| crystal | space group | theory | remark | energy of mixing from WO3 and MoO3 in the P4/nmm structure [meV/atom] |
|---|---|---|---|---|
| tetragonal MoO6W | P4mm | PBEsol | doubtful: the cell and its end members may not have kept one structure | 3.933 |